Simulation summary

* Si dangling bond back-bonded to one Ge, one O and one Si near the interface of HfO2/SiO2 on Si0.75Ge0.25(001) pseudomorphically strained to Si, 0.6 Å into the Si0.75Ge0.25 from interface 1, the upper (001) face of Si0.75Ge0.25 against SiO2, total charge 0, reaction: Si-H + NH3 → Si-NH2 + H2: DFT-HSE06 (remark: one path at one site in one model; an end point may not be fully relaxed; the path dips below its end; the products have a lower arrangement; not checked against measurements) final-state energy relative to the isolated neutral passivated site and gas-phase NH3 1.03 eV